formula & system & method & remark & result \\
\hline
Co at the Ru(0001)/N-terminated wurtzite AlN(000$\bar{1}$) coincidence interface & 0.76 nm² of interface per solute atom, surface cell ratio 4:3, relative rotation 30°, residual AlN strain 0.5% / 0.5% & RPBE & the same calculation in r2SCAN missed its lab check; an idealized interface, with no sites tried inside the AlN & Δ(2γ_int) per solute atom in the Rice-Wang model, solute on the Ru fracture surface (negative = embrittling) 0.03 eV \\
S solute at the Σ13 (510)/[001] symmetrical tilt grain boundary of fcc Cu & A = 0.98 nm² per solute & PBEsol & only its sign in r2SCAN was checked against measurements & effect of solute on work of separation, per solute atom, Rice-Wang (positive = cohesion-enhancing, negative = embrittling), ground-state solute site on either fracture surface -1.58 eV \\
C at the coincidence-lattice interface of Ru(0001) on Ti(0001) & one solute atom per 1.01 nm², with Ti strained 2.2% and 2.2% to fit a 16:13 surface-cell match at 13.9° rotation & PBEsol & the same calculation in r2SCAN missed its lab check; an idealized interface, with no sites tried inside the Ti; a lower, rearranged form isn't counted; the conductor would break within itself first & Δ(2γ_int) per solute atom in the Rice-Wang model, solute on the Ti fracture surface (negative = embrittling) -0.35 eV \\
interstitial C at the coincidence interface of NiAl(110) with two sheets of graphene & area per solute 1.04 nm², commensurate at 9:20 surface cells, twist angle of 30°, in-plane strains of 0.8% and -1.2% in the graphene & RPBE+D4 & the same calculation in r2SCAN missed its lab check; an idealized interface, with no sites tried inside the graphene & Rice–Wang ΔW$_{sep}$ per solute atom (solute on the graphene fracture surface, < 0 if embrittling) 5.22 eV \\
Mn substituting for Al at the Σ3 (112)[1$\bar{1}$0] symmetric tilt grain boundary in RhAl with the CsCl structure & A = 0.87 nm² per solute & PBEsol & not checked against measurements & effect of solute on work of separation, per solute atom, Rice-Wang (positive = cohesion-enhancing, negative = embrittling), ground-state solute site on either fracture surface 0.34 eV \\
substitutional Ta on Si sites at the Σ11 (113)[1$\bar{1}$0] symmetric tilt grain boundary of fluorite-type CoSi$_{2}$ & A = 0.94 nm² per solute & PBEsol & not checked against measurements; the fracture surfaces are metastable & effect of solute on work of separation, per solute atom, Rice-Wang (positive = cohesion-enhancing, negative = embrittling), ground-state solute site on either fracture surface 0.01 eV \\
boron atom occupying an interstitial hole at the (111) twin grain boundary in MnP-type NiSi & A = 1.14 nm² per solute & r2SCAN & not checked against measurements; the cut leaves faces that lie above the crystal's plain ones & change in Griffith work of interfacial separation per solute atom (Rice-Wang, negative if embrittling), solute kept at the site where cleavage finds it 0.92 eV; ΔW$_{sep}$ per unit area, no solute redistribution after cleavage 0.13 J/m2; interstitial-solute surface segregation energy, bulk NiSi reference, as-cleaved solute position (negative for favorable segregation) -0.85 eV \\
H at the Ru(0001)/TiN(111) coincidence interface with Ti-terminated TiN & 1.01 nm² of interface per solute atom, surface cell ratio 16:13, relative rotation 13.9°, residual TiN strain 0.3% / 0.3% & r2SCAN & this method missed its lab check; an idealized interface, with no sites tried inside the TiN; the conductor would break within itself first & Δ(2γ_int) per solute atom in the Rice-Wang model, solute on the Ru fracture surface (negative = embrittling) -0.46 eV; change in work of separation per unit area (solute on the Ru fracture surface) -0.07 J/m2 \\